a single F-for-O substitution in amorphous-phase InGaZnO4 (at an O site originally bonded to Ga at 1.93 Å, Zn at 1.95 Å, Ga at 1.97 Å) was studied in DD-PBE0 (remark: a learned potential made the glass; not checked against measurements; one site in one model), where its O-vacancy filling reaction energy vs. ½F2 (q_empty = 0, q_filled = +1, EF at CBM, favorable below zero) equals -4.78 eV and its O-vacancy filling reaction energy vs. ½F2 (q_empty = +2, q_filled = +1, EF at CBM, favorable below zero) equals -4.41 eV.